Calculated properties

When the (100) face of tetragonal Cu3 Ga1 Ir6 Pt2 S16 in I-42m, No. 121 is calculated with DFT-r2SCAN, the ionisation energy is 5.06 eV. We ran DFT-r2SCAN on the (010) face of triclinic H1 Li3 O5 W1 in P-1, No. 2 and found that its ionisation energy is 6.85 eV. When monoclinic Bi1 Cu2 In1 Te4 in Pm, No. 6 is calculated with r2SCAN+rVV10, the total magnetic moment per atom is 0.00 μB per atom. When orthorhombic Mn1 Mo1 N1 in Pmn21, No. 31 is calculated with DFT-PBEsol, the atomic volume is 10.8 Å³ per atom.